| crystal | system | method | remark | result |
|---|---|---|---|---|
| Ir(PF3)4 on N/Ir(111) at an N precoverage of 3.7 atoms/nm² | 1.61 nm² cell | optB88-vdW//rev-vdW-DF2 | the same calculation in rev-vdW-DF2 missed its lab check on clean surfaces; an adsorbed state may be short-lived | formation energy taking Ir(s), HF(g), PH3(g) and H2(g) as the reference states -9.17 eV |
| Ru/Si-terminated CsCl-type RuSi(110) precovered with 10.3 O per nm², with OH adsorbed | 0.97 nm² cell | RPBE//rev-vdW-DF2 | the same calculation in rev-vdW-DF2 missed its lab check on clean surfaces; the surface itself rearranges; the layer rearranges into a lower form than its reference; may include a further rebuilding of the surface | formation energy w.r.t. H2O(g) + H2(g) -0.43 eV; ΔE_ads relative to the clean surface (positive = weaker adsorption) -0.29 eV |
| interstitial C near the interface of amorphous HfO2 on amorphous InGaZn4O7 | 1.7 Å into the amorphous InGaZn4O7 from interface 2, bonded to 3 O at charge +4, bonded to 2 O + 1 Zn at charge +2, Fermi level at the VBM of amorphous InGaZn4O7, against graphite | DFT-HSE06 | one site in one model; not checked against measurements | formation energy for a defect charge of +2 -2.86 eV |
| a Si vacancy near the interface of SiO2 on Si(111) | 4.7 Å into the Si from interface 2, at a site bonded to 4 Si, Fermi level at the VBM of Si, against Si | DFT-r2SCAN | one site in one model; a nearby site is lower; a lower state of another sort isn't counted; includes a wider rearrangement of the stack; its rebonding leaves an atom further out short of a bond; not converged with the cell's size; not checked against measurements | formation energy for a defect charge of +2 4.22 eV |
| CCHCHCHC on the Al/Cu-terminated (101) facet of the θ phase of CuAl2 | - | rev-vdW-DF2 | this method missed its lab check | formation energy w.r.t. CH4(g) + H2(g) 7.02 eV |
| Al(EtCp)Cl adsorbed on Al/Ru-terminated RuAl(110) | - | rev-vdW-DF2 | this method missed its lab check; an adsorbate's ring lies on the surface, and has nearly left its metal; some starts fell apart, so it may be short-lived | formation energy taking Al(s), CH4(g), HCl(g) and H2(g) as the reference states 2.85 eV |
| O vacancy near the interfaces of HfO2 over SiO2 on Si(110) | 0.8 Å into the amorphous SiO2 from interface 1, the upper (110) face of Si against SiO2, at a site bonded to 2 Si, Fermi level at the VBM of Si, against O2 molecules | HISS | one site in one model; not checked against measurements | formation energy for a defect charge of +2 4.95 eV; formation energy for a defect charge of +1 4.92 eV; formation energy for a defect charge of 0 5.34 eV |
| CF on O/Ru(0001) at an O precoverage of 3.9 atoms/nm² | 1.02 nm² cell | r2SCAN+rVV10//rev-vdW-DF2 | the same calculation in rev-vdW-DF2 missed its lab check on clean surfaces | ΔEf (vs. CH4(g), HF(g), H2(g)) 1.81 eV; ΔE_ads relative to the clean surface (positive = weaker adsorption) 0.68 eV |
| C vacancy near the SiO2/SiC (4H) interface on the polar faces, structure model 3 | 3.2 Å into the 4H-SiC from interface 2, the C face, (000-1), of 4H-SiC against SiO2, at a site bonded to 4 Si, Fermi level at the VBM of 4H-SiC, against graphite | HISS | one site in one model; the carrier is trapped on other atoms nearby; involves a charge that breaks a bond of the interface's own; not checked against measurements | formation energy for a defect charge of -1 7.95 eV; formation energy for a defect charge of -2 10.92 eV |
| atomic H adsorbed on Si-terminated C54-TiSi2(111) precovered with 13.9 H per nm² | 1.36 nm² cell | rev-vdW-DF2 | this method missed its lab check on clean surfaces; the surface itself rearranges; may include a further rebuilding of the surface | E_form (ref. H2(g)) -0.18 eV; ΔE_ads relative to the clean surface (positive = weaker adsorption) 0.08 eV |
| c-C(CH2O)CHCHCHCH/Rh(100) | - | RPBE//rev-vdW-DF2 | the same calculation in rev-vdW-DF2 missed its lab check | ΔEf (vs. H2O(g), CH4(g), H2(g)) 7.09 eV |
| interstitial Zn near the amorphous-SiO2-on-amorphous-InGaZnO4 interface (model 2) | 0.7 Å into the amorphous SiO2 from interface 1, bonded to 4 O at charge +2, bonded to 4 O at charge 0, Fermi level at the VBM of amorphous InGaZnO4, against hcp Zn | HISS | one site in one model; includes a wider rearrangement of the stack; a hybrid's energy for a metal is a doubtful reference; not checked against measurements | formation energy for a defect charge of +2 -6.57 eV; formation energy for a defect charge of 0 -0.01 eV |
| Al(C2H5)I* on Al-terminated D0₂₃ (tI16) ZrAl3(110) | - | RPBE//rev-vdW-DF2 | the same calculation in rev-vdW-DF2 missed its lab check; some starts fell apart, so it may be short-lived | formation energy taking Al(s), CH4(g), HI(g) and H2(g) as the reference states -0.16 eV |
| SiBrCH3 on (010)-oriented ScSi with a mixed Sc/Si terminating layer (crystal axes chosen so that c < a < b) | - | RPBE//rev-vdW-DF2 | the same calculation in rev-vdW-DF2 missed its lab check; some starts fell apart, so it may be short-lived | ΔE_form (ref. CH4(g), SiH4(g), HBr(g), H2(g)) 0.64 eV |
| H interstitial near the interfaces of ZrO2 on SiO2 on Si(001) | 1.6 Å into the amorphous ZrO2 from interface 3, the second interface of SiO2 with ZrO2, bonded to 1 O at charge +1, bonded to 2 Zr at charge -1, Fermi level at the VBM of Si, against H2 molecules | DFT-HSE06 | one site in one model; not checked against measurements | formation energy for a defect charge of +1 -0.01 eV |
| CHOH adsorbed on Mo(321) precovered with 1.2 C6H6 per nm² | 1.67 nm² cell | RPBE//rev-vdW-DF2 | the same calculation in rev-vdW-DF2 missed its lab check on clean surfaces | ΔEf (vs. CH4(g), H2O(g), H2(g)) 1.62 eV |